Calculated properties

[r2SCAN] amorphous InGaZnO4 generated with a cooling rate of 270 K/ps, Zn atom (neighbours O at 1.95, 2.01, 2.04 and 2.47 Å; H at 1.70 Å; nearest metal Zn at 3.01 Å; 1.7 Å from the defect) at an O vacancy holding one H (charge +1; as H on metal; the missing O was bonded to 2 In and 2 Zn; nearest metals Zn at 1.7 Å, Zn at 2.0 Å, In at 2.1 Å, In at 3.0 Å and In at 3.5 Å) (remark: not checked against measurements; a learned potential made the glass; without the cell's charged background, about 0.2 eV higher per unit of positive charge; with the core hole its sign may differ): initial-state contribution to the Zn 1s binding energy shift from the average over Zn atoms in the defect-free film = 0.81 eV, ΔEB(Zn 1s, initial state) with respect to the same site in the defect-free cell = 0.80 eV
[optB88-vdW//r2SCAN+rVV10] amorphous Al2O3 with 7.2 OH per nm², reaction O-H* + Hf(MeCp)2Me2 → O-Hf(MeCp)Me2* + MeCpH (Hf(MeCp)2Me2 = dimethylbis(methylcyclopentadienyl)hafnium), 2.22 nm² cell (remark: r2SCAN+rVV10 missed its lab check on barriers; includes a surface proton's move; one patch of a glass that a learned potential made; the slab has a lower form): Ea from the adsorbed state = 0.79 eV
[rev-vdW-DF2] Ti(HBr)NBr2 on N/Ti-terminated TiN(100) (remark: a bond is so stretched that an adsorbate may be little more than its pieces; some starts fell apart, so it may be short-lived): intra-adsorbate Ti–N bond length = 1.72 Å
[r2SCAN on r2SCAN+rVV10 geometries] Mo(110) with one threefold-site O atom per two top-layer Mo atoms (2×1 periodicity), surface Mo atom (bonded to 2 O and 10 Mo, and to S of the adsorbate; 1.1 Å below the adsorbate-free surface's top heavy atom) beside reacted H2S (split into SH (on Mo) and H (on Mo)), coverage 0.89 per nm² (remark: other products may be lower): net Bader charge of the molybdenum atom in the ground state = 0.69 e, Q_Bader of Mo (final state, incl. core-hole charge) = 0.23 e